Computed values

[r2SCAN] CsRb4CuSb2 [R-3m]: average volume per atom = 40.8 Å3/atom
[MACE-MPA-0 (machine-learned potential)] (010) Sc2V2O7 surface [No. 12], 4.4 Å film: surface formation energy = 1.29 J/m²